Calculated properties

formula  symmetry  case  method  result
NbₓTb₁₋ₓB₂ (x = 0.75)  No. 191  randomly mixed alloy  r2SCAN  enthalpy of mixing -16.2 meV per atom; regular-solution interaction parameter -0.260 eV per shared site; theoretical density 7.37 g cm⁻³; V/V_Vegard − 1 -1.0 %
CaVCrO₄  No. 14  randomly mixed alloy  r2SCAN+U  enthalpy of mixing 1.6 meV per atom; regular-solution interaction parameter 0.022 eV per shared site; total spin moment per atom 0.00 Bohr magnetons per atom; theoretical density 4.71 g cm⁻³; V/V_Vegard − 1 0.0 %